1. a 2-atom Mg cluster on β-Si3N4(10-10) with 4.5 NH2 and 4.5 NH per nm², unreacted with the surface: DFT (PBEsol) (remark: the same calculation in r2SCAN+rVV10 missed its lab check) heaped or upright form energy, taken relative to the flat-lying form -0.14 eV
2. a 4-atom Fe cluster on bare rutile TiO2(110), unreacted with the surface: r²SCAN+rVV10 (remark: this method missed its lab check; depends on the slab's thickness) heaped or upright form energy, taken relative to the flat-lying form 0.40 eV
3. a 4-atom Ni cluster on bare Si(100), with buckled dimers (p(2×2)), unreacted with the surface: DFT (PBEsol) (remark: the same calculation in r2SCAN+rVV10 missed its lab check; an atom lies within the surface; may include a change of the surface itself; the lowest form lies wholly beneath the top layer; rests on an intact structure that is metastable against reacting with the surface; the flat form may be barely stable, or a saddle; the flat form isn't level) heaped or upright form energy, taken relative to the flat-lying form 1.73 eV
4. 4-atom Sb nanocluster on the clean (10-10) face of wurtzite-type ZnO, before reaction with the surface: HSE06+D3(BJ)//r²SCAN+rVV10 (remark: the same calculation in r2SCAN+rVV10 missed its lab check; the flat form isn't level) heaped or upright form energy, taken relative to the flat-lying form 0.46 eV
5. monolayer WS2 with an adsorbed Re_2 cluster, before reaction with the surface: rev-vdW-DF2 (remark: the same calculation in r2SCAN+rVV10 missed its lab check; rests on an intact structure that is metastable against reacting with the surface) heaped or upright form energy, taken relative to the flat-lying form -0.63 eV
6. Cu_6 on clean IrO2(110), before reaction with the surface: RPBE (remark: the same calculation in r2SCAN+rVV10 missed its lab check; the thin slab distorts) heaped or upright form energy, taken relative to the flat-lying form 0.27 eV
7. Ni_5 on clean RuO2(110), before reaction with the surface: RPBE (remark: the same calculation in r2SCAN+rVV10 missed its lab check; the slab's magnetism may be an artefact) heaped or upright form energy, taken relative to the flat-lying form -1.10 eV
8. cluster of 5 Ta atoms on α-cristobalite SiO2(101) terminated by 2.4 OSi(CH3)3 and 2.4 OH groups per square nanometer, before reaction with the surface: DFT (PBEsol) (remark: the same calculation in r2SCAN+rVV10 missed its lab check; may include a change of the surface itself; an atom lies within the surface; the two forms lie at unlike depths, so it's no preference of shape; rests on an intact structure that is metastable against reacting with the surface; the flat form isn't level) heaped or upright form energy, taken relative to the flat-lying form -2.54 eV
9. a 5-atom Re cluster on Ir(111), unreacted with the surface: RPBE (remark: the same calculation in r2SCAN+rVV10 missed its lab check) heaped or upright form energy, taken relative to the flat-lying form 0.28 eV
10. W_4 cluster on the clean m-ZrO2(-111) surface, before reaction with the surface: r²SCAN+rVV10 (remark: this method missed its lab check) heaped or upright form energy, taken relative to the flat-lying form 0.18 eV
11. monolayer MoS2 with an adsorbed Re_5 cluster, before reaction with the surface: rev-vdW-DF2 (remark: the same calculation in r2SCAN+rVV10 missed its lab check) heaped or upright form energy, taken relative to the flat-lying form -2.30 eV
12. indium cluster (n = 4) on a bare WC(0001) substrate with an tungsten-terminated surface, before reaction with the surface: r²SCAN+rVV10 (remark: this method missed its lab check; a larger cell may hold a lower, longer shape) heaped or upright form energy, taken relative to the flat-lying form 1.37 eV
13. W_6 cluster on the clean m-WO3(001) surface, before reaction with the surface: r²SCAN+rVV10 (remark: this method missed its lab check; rests on an intact structure that is metastable against reacting with the surface; the flat form isn't level) heaped or upright form energy, taken relative to the flat-lying form -2.38 eV
14. a 3-atom Sn cluster on monolayer 1T-HfS2, unreacted with the surface: r²SCAN+rVV10 (remark: this method missed its lab check) heaped or upright form energy, taken relative to the flat-lying form 0.38 eV
15. a 5-atom Sn cluster on monolayer 1T-SnS2, unreacted with the surface: rev-vdW-DF2 (remark: the same calculation in r2SCAN+rVV10 missed its lab check) heaped or upright form energy, taken relative to the flat-lying form 0.28 eV